First-principles data

compound, symmetry, system, functional, remark, result
PbMnS2O8, #96, -, r2SCAN+U and HSE06, -, "maximum thickness-shear electromechanical coupling coefficient k² 0.0 %; maximum e_31,f 0.07 C/m2; highest figure of merit for piezoelectric energy harvesting 0.03 GPa"
Ca4Hf4O11, Pm, -, r2SCAN+SOC, "The undoped crystal's own electrons and holes change the coefficient by 10 μV/K or more up to 10¹⁸ per cm³ at 900 K, and the second set's often at heavier doping and lower temperature too. Those values hang on the gap, and on giving electrons and holes the same relaxation time. r2SCAN usually makes a gap too narrow. HSE06 gives these bands a gap of 1.52 eV", n_i at 600 K 8.7e+15 per cm³; n_i at 900 K 3.9e+17 per cm³
monazite-type calcium sulphate, -, for T = 300 K, r2SCAN meta-GGA, -, κ_L along a in a single 100 nm grain 1.9 W m⁻¹ K⁻¹; lattice thermal conductivity κ_L of an individual 100 nm crystallite along the b axis 1.7 W m⁻¹ K⁻¹; lattice thermal conductivity along the c axis within a single 100 nm grain 1.7 W m⁻¹ K⁻¹
MoCuO3F2, #11, -, r2SCAN meta-GGA, -, average self-force constant of Cu 220 N/m; average self-force constant of Mo 779 N/m; average self-force constant of O 284 N/m; average self-force constant of F 118 N/m